First-principles data

Formula & Space group & Functional & Magnetic moment [μB per atom] & lab value \\
\hline
WVSe$_{2}$Te$_{2}$ & #187 & rev-vdW-DF2 & 0.2 & - \\
bcc Fe & Im-3m & revPBE & 2.2 & saturation moment per atom 2.2 μB (bcc, 0 K) \\